r2SCAN+rVV10 predicts that the (0001) surface of trigonal AsBi$_{2}$GaTe$_{6}$ (P3m1) has a surface formation energy of 0.16 J/m2.